Q: What does r2SCAN+rVV10//rev-vdW-DF2 give for the reaction 2 Co(tmeda)Cl2(g) + SiCl4(g) + 4 H2(g) → Co2Si(s) + 2 tmeda(g) + 8 HCl(g) (tmeda: tetramethylethylenediamine) (remark: this method missed its lab check, putting depositions too far uphill)?
A: The reaction energy from total electronic energies is 5.05 eV, the ΔG at 200 °C with each gas at 1 bar is 2.72 eV, the ΔG at 300 °C with each gas at 1 bar is 2.27 eV and the ΔG at 400 °C with each gas at 1 bar is 1.82 eV.

Q: What does r2SCAN+rVV10//rev-vdW-DF2 give for the reaction MoF6(g) + 7 Si2Cl6(g) → MoSi2(s) + 21/2 SiCl4(g) + 3/2 SiF4(g) (remark: this method missed its lab check, putting depositions too far uphill)?
A: The reaction energy from total electronic energies is -9.07 eV, the ΔG at 200 °C with each gas at 1 bar is -11.18 eV, the ΔG at 300 °C with each gas at 1 bar is -11.57 eV and the ΔG at 400 °C with each gas at 1 bar is -11.94 eV.

Task: estimate the rev-vdW-DF2 result for the reaction Ru(acac)3(g) + 7/3 BH3(g) → Ru(s) + 7/3 BH2OC(CH3)(CHC(CH3)(O))(g) + 4/3 C2H4(g) + 2/3 CO2(g) + 5/6 H2(g) (acac: acetylacetonate) (remark: this method missed its lab check, putting depositions too far uphill).
Answer: reaction energy from total electronic energies -4.31 eV, ΔG at 200 °C with each gas at 1 bar -5.58 eV, ΔG at 300 °C with each gas at 1 bar -5.84 eV and ΔG at 400 °C with each gas at 1 bar -6.10 eV

Task: estimate the rev-vdW-DF2 result for the reaction TiF4(g) + 3 Si2H6(g) → TiSi2(s) + SiF4(g) + 3 H2(g) + 3 SiH4(g) (remark: this method missed its lab check, putting depositions too far uphill).
Answer: reaction energy from total electronic energies -1.86 eV, ΔG at 200 °C with each gas at 1 bar -3.13 eV, ΔG at 300 °C with each gas at 1 bar -3.37 eV and ΔG at 400 °C with each gas at 1 bar -3.60 eV